Simulation summary

vdW-DF-cx gives the (110) surface of MgLa2Zn (P4/mmm) (8.0 Å film) a vacuum work function of 2.47 eV.

GGA-PBEsol predicts that a (100) film of LaCoNiAs2 (about 8 Å thick) has a vacuum work function of 3.98 eV.

AM05 gives the (100) surface of PdAuAg4 (C2/m) (17.0 Å film) a vacuum work function of 4.06 eV.

GGA-PBEsol predicts that a (11-20)-oriented surface of MgScPd$_4$Sn$_2$ (R-3m) (4.6 Å film) has a vacuum work function of 4.03 eV.

SOGGA predicts that a (010)-oriented surface of LaCrSe$_3$ (Pnma) (5.9 Å film) has a vacuum work function of 4.72 eV.

GGA-PBEsol predicts that a (11-20)-oriented surface of PdAg$_5$Sn$_2$ (P3m1) (6.1 Å film) has a vacuum work function of 4.32 eV.

mBEEF gives a (001)-oriented surface of CaCo$_4$Sn$_6$ (I-42m) (4.6 Å film) a vacuum work function of 4.73 eV.

r²SCAN gives a (010)-oriented surface of Ti$_3$C (Immm) (12.5 Å film) a vacuum work function of 3.58 eV.

GGA-PBEsol predicts that a (101) film of Mg5Zr4 (about 8 Å thick ({103} on the underlying tetragonal axes), with Zn for the outermost Mg) has a vacuum work function of 3.80 eV.

HSE12s gives a (101)-oriented slab of Rh$_5$Zn (about 10 Å thick ({331} on the underlying cubic axes), with Pt for the outermost Rh) a vacuum work function of 4.89 eV.

GGA-PBEsol predicts that the (010) surface of La3Pd2Sn4 (C2/m) (4.7 Å film) has a vacuum work function of 3.05 eV.

HSE predicts that a (11-20)-oriented surface of NiAgCu$_2$ (R3m) (3.9 Å film) (remark: doubtful) has a vacuum work function of 4.16 eV.